Calculated properties

monoclinic hafnium oxide in P21/c, Mo_Hf, charge -2, spin 1, about C1 symmetry, nucleus: O with 2 Hf at 2.01 to 2.03 Å and 1 Mo at 2.06 Å, 2.06 Å from the atom with the most spin by HSE06 hybrid DFT (remark: this charge is never the stable one) → isotropic hyperfine interaction with the oxygen-17 nucleus 0.17 MHz, A_dip(¹⁷O) (A∥ = A_iso + 2A_dip) 2.81 MHz, electric quadrupole interaction constant eQV_zz/h of O-17 1.46 MHz, asymmetry of the EFG tensor 0.64, net spin within the atom's Voronoi cell 0.076 electrons, p-projected spin magnetization within the atom's PAW sphere 0.026 electrons
gas-phase dissociative ionization e⁻ + SbEt → Sb⁺ + C2H5 + 2 e⁻ by PBE0-D3(BJ)//ωB97X-D3(BJ) (remark: not checked against measurements; an atom's spin-orbit lowering may be too small) → thermochemical onset at 0 K 10.67 eV
tantalum nitride in P-6m2, H bound to the N vacancy by PBEsol on rescaled r2SCAN geometries (remark: not checked against measurements) → common logarithm of the vacancy content per matrix atom that puts half of the H in H–vacancy complexes at 100 °C -11.6, common logarithm of the vacancy content per matrix atom that puts half of the H in H–vacancy complexes at 400 °C -6.9, common logarithm of the vacancy content per matrix atom that puts half of the H in H–vacancy complexes at 800 °C -4.8
corundum-type gallium oxide, Ni_i by DD-RSH-CAM (remark: this charge state isn't settled) → r_min(Ni–O), charge state q = +4 1.83 Å, r_min(Ni–O), charge state q = +3 1.85 Å, r_min(Ni–O), charge state q = +2 2.01 Å
an isolated pair of neutral Fe and Sb atoms, lowest electronic state found, relative to the separate atoms by scalar-relativistic PBE0 (remark: not checked against measurements) → pair potential V(r) at r = 2.2 Å -1.122 eV
clean Si(001)-(2×1) surface with a nearby C atom in the nearest equivalent top site without a bond to the reaction site, reaction SiH3CH3(g) → SiH2CH3* + H* (dissociative adsorption) at the two atoms of one dimer (bare Si and bare Si), surface cell area 2.36 nm² by r2SCAN+rVV10 → length of the newly formed Si-Si bond in the product 2.34 Å, interatomic distance of the newly created H-Si bond in the reaction product 1.49 Å
C(ads) on Cu(111) by optB88-vdW//rev-vdW-DF2 (remark: the same calculation in rev-vdW-DF2 missed its lab check) → formation energy with CH4(g) and H2(g) as reference states 3.91 eV
elementary step SiCl2* → SiCl* + Cl* on Si-covered Rh(111) with 15.9 preadsorbed Si atoms per nm², 1.01 nm² surface supercell by rev-vdW-DF2 → dTS(Cl-Si), breaking bond 2.43 Å, magnitude of the imaginary frequency at the transition state in the rigid-slab approximation 125 cm⁻¹, q_ads(TS), net Bader charge -0.20 e, E_ZPE(TS) − E_ZPE(IS) -0.01 eV
amorphous Si3N4 surface with 4.3 NH2 and 4.3 NH groups per nm², surface N atom (bonded to N and 3 Si; 2.5 Å below the adsorbate-free surface's top heavy atom) beside reacted XeF2 (split into Xe (with no bond to the surface) and 2 × F (on Si)), 0.86 nm⁻² coverage by PBEsol ΔSCF on r2SCAN+rVV10 geometries (remark: its lab check passed, but had no case like this; one small patch, and a learned potential made the glass; the surface is metastable, as it has a lower form; other products may be lower) → N 1s binding energy (referenced to the vacuum level of the adsorbate-free surface, calibrated to one measured line) 403.73 eV, XPS chemical shift of N 1s from the substrate component 2.56 eV
oxygen vacancy in amorphous mixed Ga–Zn oxide, metal ratio Ga:Zn = 5:1, mean over O sites coordinated by 2 Ga and 1 Zn by r2SCAN meta-GGA (remark: a learned potential made the glass; not checked against measurements) → energy offset from the mean O site, q = +2 0.07 eV
low quartz (silica), H_i–B_Si complex, charge +1, spin 1/2, about C1 symmetry, nucleus: Si with 4 O at 1.60 to 1.65 Å, 3.39 Å from the atom with the most spin by PBEsol on HSE06 geometries (remark: HSE06, which gave the structure, may spread the hole too far) → net spin within the atom's Voronoi cell -0.001 electrons
chlorine-passivated Si0.5Ge0.5(100)-2×1 surface with a single Cl bonded to every dimer atom, etch step (*Ge)SiCl3 → *GeCl + SiCl2(g) (SiCl2 leaving; once the site has reacted with 2 HCl), 1.22 nm² cell, at the silicon atom that initially has bonds of 2.03, 2.03 and 2.04 Å to chlorine and 2.43 Å to germanium and loses the 2.03 and 2.43 Å bonds by HSE06-D3(BJ)//r2SCAN+rVV10 (remark: r2SCAN+rVV10 missed its lab check on barriers; includes the strain of a crowded layer; one random arrangement of the alloy) → reaction barrier 2.01 eV